Task: estimate the harmonic transition-state theory on r2SCAN+rVV10//rev-vdW-DF2 result for the elementary step AlCl3* → AlCl2* + Cl* on the Al-terminated (001) surface of θ-phase CuAl2 at a preadsorbed Cu coverage of 21.9 nm⁻² (surface cell area 1.46 nm²) (remark: the same calculation in rev-vdW-DF2 missed its lab check on clean surfaces' barriers; the surface itself rearranges; the layer rearranges into a lower form than its reference; an adsorbed state may be short-lived; the layer has a lower arrangement that the search missed; the barrier may be too high, as the path starts above the reactants' lowest state; the saddle has no imaginary mode on a rigid slab; counts from the reactant's rearranged layer; the top may be too high, as its layer is in a higher form than the reactant's; the layer is metastable; the saddle is mainly another motion than the bond's breaking; may be too fast, as any rise to the separated fragments isn't counted).
Answer: log10 k_fwd (s⁻¹) at 200 °C 9.7, log10 k_fwd (s⁻¹) at 300 °C 10.2 and log10 k_fwd (s⁻¹) at 400 °C 10.5

Task: estimate the harmonic transition-state theory on RPBE//rev-vdW-DF2 result for the surface reaction SiFCH3_ads → CH3_ads + SiF_ads on C54 TiSi2(111), Si termination (remark: the surface itself rearranges).
Answer: log10 k_fwd (s⁻¹) at 200 °C -2.2, log10 k_fwd (s⁻¹) at 300 °C 0.3, log10 k_fwd (s⁻¹) at 400 °C 2.1 and log10 of the reverse rate constant in s⁻¹ at 300 °C, per site at unit coverages 6.3

Task: estimate the harmonic transition-state theory on r2SCAN+rVV10//rev-vdW-DF2 result for CH3NHCH(ads) → CH3NHC(ads) + H(ads) on the Ru(0001) surface (remark: the same calculation in rev-vdW-DF2 missed its lab check on barriers).
Answer: log10 k_fwd (s⁻¹) at 200 °C 13.0, log10 k_fwd (s⁻¹) at 300 °C 13.1, log10 k_fwd (s⁻¹) at 400 °C 13.1 and log10 of the reverse rate constant in s⁻¹ at 300 °C, per site at unit coverages 5.3

Q: What does harmonic transition-state theory on r2SCAN+rVV10//rev-vdW-DF2 give for CHNH_ads → HCN_ads + H_ads on silicon-terminated NbSi2(10-12) (remark: the same calculation in rev-vdW-DF2 missed its lab check on barriers; the surface itself rearranges)?
A: The log10 k_fwd (s⁻¹) at 200 °C is 4.6, the log10 k_fwd (s⁻¹) at 300 °C is 6.1, the log10 k_fwd (s⁻¹) at 400 °C is 7.2 and the log10 of the reverse rate constant in s⁻¹ at 300 °C, per site at unit coverages is 2.0.